DFT results

Formula  Space group  System  Method  Average volume per atom [A^3/atom]
Be₃AlPBi₂  P6̄m2  at 2 GPa  SevenNet-0 (machine-learned potential)  19.4
LiRu₆P₄  P6̄m2  -  DFT (PBE)  13.6